Computed values

CdTi2O5 (Cmcm) was studied in HSE06 (remark: without LO-TO splitting), where its maximum zone-center phonon frequency (no LO-TO splitting) equals 1001 1/cm.

Within r2SCAN, hafnium triselenide (No. 11) is found to have a cell volume per atom of 24.5 Å3/atom.

Within DD-RSH-CAM with spin-orbit coupling, Ag2BeGeSe4 (No. 82) is found to have a calculated Eg^dir − Eg (DD-RSH-CAM) of 0.01 eV.

Within r2SCAN+rVV10, the ZnSnBi2 (1 0 2) surface (No. 122) is found to have a workfunction of 4.29 eV.

Rb2HfO3 (No. 63) was studied in r2SCAN, where its magnetic moment per atom equals 0.00 μ_B/atom.

sulfur (No. 15) was studied in BSE on r2SCAN, where its linear dichroism in S K-edge XAS equals 0.78 Mb and its Bethe-Salpeter exciton binding energy Eb of the first S 1s absorption peak equals 1.8 eV.

Within r2SCAN, Fe6CoSi (No. 166) is found to have a shear modulus μ of 75 GPa and a Young modulus of 197 GPa.

GaAlN2 (No. 156) was studied in G0W0 from r2SCAN (with r2SCAN's spin-orbit coupling added), where its calculated G0W0+SOC direct band gap equals 4.69 eV and its smallest vertical gap minus band gap by single-shot GW including spin-orbit effects equals 0.00 eV.

YRhGe2 (No. 71) was studied in r2SCAN, where its width of the hyperbolic energy window equals 0.00 eV, its chroma √(a*² + b*²) equals 1, its L* colour parameter equals 74, its red–green coordinate a* equals -1, its CIE b* equals 0.0 and its lowest plasma energy ħω_p over all polarisations equals 1.93 eV.

In2Te2S (Imm2) was studied in DD-r2SCANH with spin-orbit coupling, where its excess of the smallest direct bandgap over the fundamental bandgap at the DD-r2SCANH level equals 0.00 eV.

Hf4CN (No. 109) was studied in Meep, on r2SCAN, where its wire-grid extinction ratio (ER) at λ = 365 nm equals 21.6 dB and its TM transmittance of the wire-grid polarizer at 365 nm equals 67 %.

Within r2SCAN, SrZnOTe (No. 63) is found to have a magnetic moment per atom of 0.00 μ_B/atom.

Within r2SCAN, for the best-conducting or the mean polarisation, Sc7Ir2S2 (No. 44) (remark: above a zero of ε1 at 0.20 eV that is too damped to count) is found to have an Epl of the lowest plasmon mode (best-conducting or average polarization) of 10.65 eV.

Within r2SCAN, L21 ErAu2In is found to have a width of the hyperbolic energy window of 0.00 eV, a chroma √(a*² + b*²) of 17, a L* colour parameter of 90, a red–green coordinate a* of -4, a CIE b* of 16 and a lowest plasma energy ħω_p over all polarisations of 6.61 eV.

Within r2SCAN, the ScPt2 (1 1 8) surface (No. 141) is found to have a workfunction of 4.36 eV.

Within HSE06, Ag2InAlTe4 (No. 82) is found to have a calculated VBM–CBM gap of 1.52 eV.

CaMgBi2 (No. 129) was studied in r2SCAN+rVV10, where its cell volume per atom equals 29.4 Å3/atom.

Within r2SCAN, Sr2Al2Si3 (No. 12) is found to have a magnetic moment per atom of 0.00 μ_B/atom.

Within r2SCAN, Ni3PtGa4 (No. 146) is found to have a r2SCAN plasma frequency of 3.15 eV, an electrical resistivity of a square nanowire 8 nm wide at 300 K (r2SCAN) of 44.5 μΩ·cm, a phonon contribution to the electrical resistivity at 77 K (Ziman formula) of 3.82 μΩ·cm, a Drude momentum relaxation time at T = 300 K calculated with r²SCAN of 21.0 fs, a r2SCAN relative temperature coefficient of the electron-phonon resistivity, d(ln ρ)/dT, at 300 K of 0.360 % per K and a ratio of the largest to the smallest principal resistivity calculated with r2SCAN of 1.04.

Within r2SCAN+DMFT at 600 K with no U on the anions and a fixed double counting, paramagnetic, from the conductivity under 0.5 eV, Mn3AsH (P4/mmm) is found to have an effective plasma frequency ωp from the DMFT optical spectral weight below 0.5 eV of 3.36 eV.

Within r2SCAN, Sc2Al (P63/mmc) is found to have a mass per unit volume of 3.04 g/cm3, an E_hull (compound itself excluded from the hull) of -19 meV atom⁻¹, an energy of cohesion of 4.25 eV atom⁻¹ and a DOS(EF) of 0.90 per eV per atom.

Within HSE06, orthorhombic silver chromate is found to have a formation energy from the elements of -0.90 eV atom⁻¹. When it is measured, the formation enthalpy is -731.74 kJ/mol (298 K).

Within r2SCAN's bands fitted to HSE06's (with spin-orbit coupling), CdZn4Se4S (No. 82) (temperature: 600, bands: hse06, carriers: electrons, doping: 19) is found to have an electronic band gap used (HSE06 hybrid functional, spin-orbit effects included) of 2.20 eV.

CsPO3 (P21/c) was studied in strained cells' stresses (r2SCAN+rVV10), where its longitudinal modulus used as AMSET input equals 47 GPa.

CaBi4S7 (No. 12) was studied in r2SCAN+rVV10, where its calculated VBM–CBM gap equals 1.35 eV.

Tl2CuBr4 (No. 123) was studied in r2SCAN, where its shear modulus μ equals 7 GPa and its Young modulus equals 19 GPa.

YCu3Ru4O12 (No. 204) was studied in r2SCAN, where its calculated VBM–CBM gap equals 0.00 eV.

Within r2SCAN+DMFT at 600 K with a fixed double counting, Fe6Ga2B (No. 189) is found to have a visible light transmittance of a 10 nm metal film (DMFT) of 26 %, a PM-phase bandgap Eg in the DMFT calculation of optical spectra of 0.0 eV, a ratio of DMFT to DFT optical spectral weight up to 0.5 eV of 71 %, an absorption coefficient at a wavelength of 5000 nm from dynamical mean-field theory of 27.2 per μm, a reflectance at a wavelength of 5000 nm from dynamical mean-field theory of 83 % and a flat-surface solar absorptivity calculated by DMFT of 41.7 %.

Within vdW-DF3-opt2, Bi2SnSe4 (No. 166) is found to have a calculated min. direct gap of 0.17 eV.

Within r2SCAN, Sr2TaNb4O9 (No. 123) is found to have a magnetic moment per atom of 0.00 μ_B/atom.

Within r2SCAN, from the Fermi surface, Ti3PdAl4 (P4/mmm) is found to have a mean plasma frequency of 3.93 eV.

Within DD-r2SCANH with spin-orbit coupling, MgGe2O5 (No. 63) is found to have an excess of the smallest direct bandgap over the fundamental bandgap at the DD-r2SCANH level of 0.13 eV.